Simulation summary

monoclinic Mg₅ZnO₆ (C2/m), -1% biaxial strain in the (001) plane; PET-MAD-S 1.6 (machine-learned potential); strain-induced change in total energy: 2.290 meV per atom; average of the two in-plane principal stresses (tension taken as positive): -3.991 GPa
cubic MgZnAl₄O₈ (F4̄3m), -3% uniaxial strain along [001]; MACE-MPA-0 (machine-learned potential); strain-induced change in total energy: 4.578 meV per atom; uniaxial stress (tension positive): -4.825 GPa
Cu2Mn2AsSb (P21/m), -3% uniaxial strain along [100]; SevenNet-0 (machine-learned potential); strain-induced change in total energy: 2.068 meV per atom; uniaxial stress (tension positive): -1.362 GPa
cubic LaPbAlNbO₆ (F4̄3m), +2% biaxial strain in the (111) plane, other dimensions held; PET-OMat-S (machine-learned potential); strain-induced change in total energy: 8.371 meV per atom; average of the two in-plane principal stresses (tension taken as positive): 5.160 GPa
tetragonal Ba₂SrPbHf₄O₁₂ (I4/mmm), -2.4% uniaxial strain along [100]; PET-OMat-S (machine-learned potential); strain-induced change in total energy: 6.187 meV per atom; uniaxial stress (tension positive): -5.703 GPa
cubic LiAg₂ (Fd3̄m), +2% biaxial strain in the (001) plane, other dimensions held; MACE-MPA-0 (machine-learned potential); strain-induced change in total energy: 4.777 meV per atom; average of the two in-plane principal stresses (tension taken as positive): 1.784 GPa
tetragonal Fe₁₃Co₃ (P4/mmm), +3% biaxial strain in the (001) plane, other dimensions held; EAM (force field); strain-induced change in total energy: 23.66 meV per atom; average of the two in-plane principal stresses (tension taken as positive): 10.26 GPa
2H-copper aluminum oxide, -2% biaxial strain in the (0001) plane; CHGNet 0.3.0 (machine-learned potential); strain-induced change in total energy: 7.244 meV per atom; average of the two in-plane principal stresses (tension taken as positive): -5.722 GPa
delta-titanium nitride, +0.75% biaxial strain in the (001) plane; MEAM (force field); strain-induced change in total energy: 2.288 meV per atom; average of the two in-plane principal stresses (tension taken as positive): 5.044 GPa
tetragonal BaPbZr₂O₆ (I4mm), +1% uniaxial strain along [100]; MACE-MPA-0 (machine-learned potential); strain-induced change in total energy: 0.860 meV per atom; uniaxial stress (tension positive): 1.801 GPa
Na2TiMoO6 (R3), +3% biaxial strain in the (0001) plane, other dimensions held; PET-OMAD-S (machine-learned potential); strain-induced change in total energy: 15.76 meV per atom; average of the two in-plane principal stresses (tension taken as positive): 6.651 GPa
Sc3AlN4 (C2/m), -0.8% biaxial strain in the (001) plane; LDA; strain-induced change in total energy: 2.080 meV per atom; average of the two in-plane principal stresses (tension taken as positive): -4.143 GPa
hexagonal-diamond Ge (P63/mmc), +2.4% uniaxial strain along [11-20]; Tersoff (force field); strain-induced change in total energy: 5.825 meV per atom; uniaxial stress (tension positive): 3.396 GPa
α-molybdenum disilicide, +1.5% biaxial strain in the (110) plane; MACE-MPA-0 (machine-learned potential); strain-induced change in total energy: 10.44 meV per atom; average of the two in-plane principal stresses (tension taken as positive): 7.973 GPa
tetragonal SiC (silicon carbide) (I4̄m2), +2% biaxial strain in the (001) plane; PBEsol (remark: doubtful); strain-induced change in total energy: 6.063 meV per atom
BiSbS3, sheet, +2.4% biaxial strain in its plane; PET-OMat-S (machine-learned potential); strain-induced change in total energy: 8.089 meV per atom; mean in-plane stress (σ_xx + σ_yy)/2 (negative in compression): 1.864 N/m
InGaS₂, nanosheet, -1% biaxial strain in its plane; MACE-MPA-0 (machine-learned potential); strain-induced change in total energy: 1.637 meV per atom; mean in-plane stress (σ_xx + σ_yy)/2 (negative in compression): -0.840 N/m
rhombohedral Ga₅As₂Sb₃ (R3m), +2% biaxial strain in the (0001) plane; PBEsol; strain-induced change in total energy: 7.513 meV per atom; average of the two in-plane principal stresses (tension taken as positive): 2.314 GPa
monoclinic NbMo₃C₂N₂ (Pm), -1.6% biaxial strain in the (010) plane; PET-MAD-S 1.6 (machine-learned potential); strain-induced change in total energy: 11.14 meV per atom; average of the two in-plane principal stresses (tension taken as positive): -10.58 GPa
Hg₃AsSe₄I, nanosheet, +1% biaxial strain in its plane; PBEsol; strain-induced change in total energy: 0.938 meV per atom; mean in-plane stress (σ_xx + σ_yy)/2 (negative in compression): 0.284 N/m
Nb6WC2N5 (P3m1), +1.5% biaxial strain in the (0001) plane; MACE-MPA-0 (machine-learned potential); strain-induced change in total energy: 8.765 meV per atom; average of the two in-plane principal stresses (tension taken as positive): 8.279 GPa
CdSnSiGeO7 (P1), +2.4% uniaxial strain along [010]; PET-OMAD-S (machine-learned potential); strain-induced change in total energy: 2.787 meV per atom; uniaxial stress (tension positive): 3.029 GPa
Mg3ZnO4 (R-3m), -2.25% biaxial strain in the (10-10) plane; PET-OMat-S+D3(BJ) (machine-learned potential); strain-induced change in total energy: 11.19 meV per atom; average of the two in-plane principal stresses (tension taken as positive): -8.680 GPa
tetragonal AlVAs₂Br₂ (I4̄m2), +3% biaxial strain in the (001) plane, other dimensions held; MACE-MPA-0 (machine-learned potential); strain-induced change in total energy: 14.73 meV per atom; average of the two in-plane principal stresses (tension taken as positive): 3.140 GPa